{"compound": "amorphous InGaZnO₄ with a low mass density of 5.53 g cm⁻³", "system": "In atom (bonded to 5 O at 2.09 to 2.15 Å), quenched sample no. 3, free of defects", "method": "r2SCAN with semicore states", "remark": "such values missed their lab check, which had only other elements; a learned potential made the glass", "C_Q (e²qQ/h) of ¹¹⁵In [MHz]": 390}